Computed values

r2SCAN predicts that a Zn atom (bonded to 4 O; 1.76 Å from the defect) at an O vacancy (charge +2; the missing O was bonded to 2 Ga and 1 Zn; nearest metals Zn at 1.8 Å, Ga at 2.1 Å, Ga at 2.6 Å, Zn at 3.0 Å and Ga at 3.3 Å) in amorphous Ga-Zn oxide (Ga:Zn = 2:1) (remark: not checked against measurements; a learned potential made the glass; without the cell's charged background, about 0.2 eV higher per unit of positive charge; with the core hole its sign may differ) has a Zn 1s binding energy shift in the initial-state approximation, relative to the Zn mean in the pristine film of 0.34 eV and an initial-state chemical shift of the Zn 1s XPS binding energy from the same atom's defect-free value of 0.26 eV.

r2SCAN predicts that a Zn atom (bonded to 4 O; 2.17 Å from the defect) at an O vacancy (charge +2; the missing O was bonded to 1 Ga and 2 Zn; nearest metals Zn at 2.0 Å, Ga at 2.0 Å, Zn at 2.2 Å, Ga at 3.2 Å and Zn at 3.2 Å) in amorphous ternary oxide containing gallium and zinc in a mole ratio of 1 to 2 (remark: not checked against measurements; a learned potential made the glass; includes a lasting rearrangement of the glass; without the cell's charged background, about 0.2 eV higher per unit of positive charge; with the core hole its sign may differ) has a Zn 1s binding energy shift in the initial-state approximation, relative to the Zn mean in the pristine film of -0.01 eV and an initial-state chemical shift of the Zn 1s XPS binding energy from the same atom's defect-free value of 0.04 eV.

r2SCAN predicts that a Zn atom (with a share of the trapped electrons; neighbours O at 1.98, 2.01 and 2.03 Å; nearest metal In at 2.61 Å; 2.52 Å from the defect) at interstitial H (charge -1; as a hydroxyl; nearest metals Zn at 2.3 Å, In at 2.5 Å, Zn at 2.5 Å, Zn at 2.7 Å and In at 3.0 Å) in amorphous In-Zn oxide (In:Zn = 1:1) (remark: not checked against measurements; a learned potential made the glass; it may ionize in a larger cell; metals trap two of the electrons, and in HSE06 such forms are almost never as stable as charge +1; includes a lasting rearrangement of the glass; without the cell's charged background, about 0.2 eV higher per unit of positive charge; with the core hole its sign may differ) has a Zn 1s binding energy shift in the initial-state approximation, relative to the Zn mean in the pristine film of 0.70 eV and an initial-state chemical shift of the Zn 1s XPS binding energy from the same atom's defect-free value of 0.64 eV.

r2SCAN gives a Zn atom (bonded to 4 O; 2.21 Å from the defect) at an O vacancy (charge +2; the missing O was bonded to 1 In, 1 Ga and 2 Zn; nearest metals Ga at 2.2 Å, Zn at 2.2 Å, Zn at 2.3 Å, In at 2.5 Å and Zn at 2.9 Å) in amorphous indium gallium zinc oxide with an atomic ratio of In:Ga:Zn = 1:3:6 (remark: not checked against measurements; a learned potential made the glass; without the cell's charged background, about 0.2 eV higher per unit of positive charge; with the core hole its sign may differ) a Zn 1s binding energy shift in the initial-state approximation, relative to the Zn mean in the pristine film of -0.10 eV and an initial-state chemical shift of the Zn 1s XPS binding energy from the same atom's defect-free value of -0.07 eV.

r2SCAN gives a Zn atom (bonded to 4 O; 2.20 Å from the defect) at an O vacancy (charge +2; the missing O was bonded to 1 In, 2 Ga and 1 Zn; nearest metals Zn at 2.2 Å, Ga at 2.3 Å, Ga at 2.4 Å, In at 2.5 Å and Zn at 3.4 Å) in amorphous indium gallium zinc oxide with an atomic ratio of In:Ga:Zn = 3:1:2 (remark: not checked against measurements; a learned potential made the glass; without the cell's charged background, about 0.2 eV higher per unit of positive charge; with the core hole its sign may differ) a Zn 1s binding energy shift in the initial-state approximation, relative to the Zn mean in the pristine film of 0.47 eV and an initial-state chemical shift of the Zn 1s XPS binding energy from the same atom's defect-free value of 0.32 eV.

r2SCAN gives a Zn atom (bonded to 4 O; to 5 O without the defect; 3.92 Å from the defect) at an O vacancy (charge 0; the missing O was bonded to 2 Ga and 1 Zn; nearest metals Ga at 1.5 Å, Ga at 1.5 Å, Zn at 2.1 Å, Zn at 3.0 Å and Zn at 3.4 Å) in amorphous Ga-Zn oxide (Ga:Zn = 1:5) (remark: not checked against measurements; a learned potential made the glass; with the core hole its sign may differ) a Zn 1s binding energy shift in the initial-state approximation, relative to the Zn mean in the pristine film of 0.19 eV and an initial-state chemical shift of the Zn 1s XPS binding energy from the same atom's defect-free value of -0.09 eV.

r2SCAN predicts that a Zn atom (bonded to 3 O and 1 H; to 4 O without the defect; 1.62 Å from the defect) at an O vacancy holding one H (charge +1; as H on metal; the missing O was bonded to 1 In, 1 Ga and 2 Zn; nearest metals Ga at 1.9 Å, Zn at 2.3 Å, In at 2.5 Å, Zn at 2.6 Å and Ga at 3.2 Å) in amorphous indium gallium zinc oxide with an atomic ratio of In:Ga:Zn = 3:2:1 (remark: not checked against measurements; a learned potential made the glass; includes a lasting rearrangement of the glass; without the cell's charged background, about 0.2 eV higher per unit of positive charge; with the core hole its sign may differ) has a Zn 1s binding energy shift in the initial-state approximation, relative to the Zn mean in the pristine film of 1.07 eV and an initial-state chemical shift of the Zn 1s XPS binding energy from the same atom's defect-free value of 0.70 eV.

r2SCAN predicts that a Zn atom (bonded to 4 O; 3.42 Å from the defect) at an O vacancy holding one H (charge -1; as H on metal; the missing O was bonded to 2 In, 1 Ga and 1 Zn; nearest metals In at 1.7 Å, Ga at 2.0 Å, In at 2.4 Å, Zn at 2.7 Å and Zn at 3.4 Å) in reduced-density amorphous InGaZnO4 (ρ = 4.75 g cm⁻³) (remark: not checked against measurements; a learned potential made the glass; it may ionize in a larger cell; metals trap two of the electrons, and in HSE06 such forms are almost never as stable as charge +1; without the cell's charged background, about 0.2 eV higher per unit of positive charge; with the core hole its sign may differ) has a Zn 1s binding energy shift in the initial-state approximation, relative to the Zn mean in the pristine film of 0.35 eV and an initial-state chemical shift of the Zn 1s XPS binding energy from the same atom's defect-free value of -0.06 eV.

r2SCAN predicts that a Zn atom (bonded to 4 O; 2.24 Å from the defect) at interstitial H (charge -1; as a hydroxyl; nearest metals Zn at 2.2 Å, Zn at 2.4 Å, Zn at 2.5 Å, Zn at 2.5 Å and Zn at 2.6 Å) in amorphous In-Zn oxide (In:Zn = 1:3) (remark: not checked against measurements; a learned potential made the glass; it may ionize in a larger cell; metals trap two of the electrons, and in HSE06 such forms are almost never as stable as charge +1; without the cell's charged background, about 0.2 eV higher per unit of positive charge; with the core hole its sign may differ) has a Zn 1s binding energy shift in the initial-state approximation, relative to the Zn mean in the pristine film of 0.41 eV and an initial-state chemical shift of the Zn 1s XPS binding energy from the same atom's defect-free value of 0.22 eV.

r2SCAN gives a Zn atom (bonded to 4 O; 3.94 Å from the defect) at an O vacancy holding one H (charge -1; as H on metal; the missing O was bonded to 1 In and 2 Zn; nearest metals Zn at 1.6 Å, Zn at 1.8 Å, In at 1.8 Å, In at 2.8 Å and Zn at 2.8 Å) in amorphous indium gallium zinc oxide with an atomic ratio of In:Ga:Zn = 1:1:4 (remark: not checked against measurements; a learned potential made the glass; metals trap two of the electrons, and in HSE06 such forms are almost never as stable as charge +1; without the cell's charged background, about 0.2 eV higher per unit of positive charge; with the core hole its sign may differ) a Zn 1s binding energy shift in the initial-state approximation, relative to the Zn mean in the pristine film of 0.27 eV and an initial-state chemical shift of the Zn 1s XPS binding energy from the same atom's defect-free value of -0.01 eV.

r2SCAN gives a Zn atom (bonded to 4 O; to 5 O without the defect; 2.28 Å from the defect) at an O vacancy (charge +2; the missing O was bonded to 2 In and 1 Zn; nearest metals Zn at 2.3 Å, In at 2.3 Å, In at 2.8 Å, In at 3.1 Å and In at 3.2 Å) in amorphous In-Ga-Zn oxide (In:Ga:Zn = 2:1:3) (remark: not checked against measurements; a learned potential made the glass; without the cell's charged background, about 0.2 eV higher per unit of positive charge; with the core hole its sign may differ) a Zn 1s binding energy shift in the initial-state approximation, relative to the Zn mean in the pristine film of -0.20 eV and an initial-state chemical shift of the Zn 1s XPS binding energy from the same atom's defect-free value of 0.24 eV.

r2SCAN gives a Zn atom (bonded to 4 O; 3.88 Å from the defect) at an O vacancy with one H 3.9 Å away (charge -1; as H on metal; the missing O was bonded to 3 Ga; the metals nearest to the vacant site are Ga at 1.3 Å, Ga at 1.5 Å, Zn at 1.8 Å, Zn at 3.2 Å and Zn at 3.3 Å) in amorphous ternary oxide containing gallium and zinc in a mole ratio of 1 to 1 (remark: not checked against measurements; a learned potential made the glass; metals trap two of the electrons; without the cell's charged background, about 0.2 eV higher per unit of positive charge; with the core hole its sign may differ) a Zn 1s binding energy shift in the initial-state approximation, relative to the Zn mean in the pristine film of -0.01 eV and an initial-state chemical shift of the Zn 1s XPS binding energy from the same atom's defect-free value of -0.17 eV.